According to optB88-vdW, Co_Fe in NaFeO2 (sodium ferrite) (space group Pc) (1-in-8 replacement) has a calculated HOMO-LUMO energy gap ΔE_HL of 0.000 eV.